HISS run on intermetallic LaMgBi2 in I4/mmm finished: calculated band gap Eg = 0.00 eV